First-principles data

Within r2SCAN, Au2ZnSnTe4 (space group I-4) is found to have a volume of 31.5 Å³/atom.